Calculated properties

PBEsol gives Pt₅IrWTa (#38) a Debye temperature derived from elastic moduli of 315.5 K.
GAM predicts that Bi₂CN₂O₂ (#194) has a Debye temperature derived from elastic moduli of 239.6 K.
PBEsol predicts that MgWMn2B4 (Pmmm) (on the lattice of MgCrMn2B4) has a Debye temperature derived from elastic moduli of 724.3 K.
optPBE-vdW gives AlCoIrTi (#216) a Debye temperature derived from elastic moduli of 415.2 K.